First-principles data

Sr3PBi (P-6m2, no. 187) by PET-OMat-S (machine-learned potential) => elastic tensor component C44 8.63 GPa
LiPdO6Cl (P312, no. 149) by PET-OMAD-S (machine-learned potential) => elastic tensor component C44 5.90 GPa, ν_H 0.335
CSi11 (R3, no. 146) by PET-OMat-S (machine-learned potential) => elastic tensor component C44 53.84 GPa
InGa2Al2N5 (R3m, no. 160) by MACE-MPA-0+D3(BJ) (machine-learned potential) => elastic tensor component C44 74.08 GPa, ν_H 0.278, Vickers hardness predicted by an empirical model 13.56 GPa, isotropic aggregate V_P 7.386 km/s, polycrystalline transverse sound velocity 4.098 km/s, θ_D from the mean sound velocity 597.8 K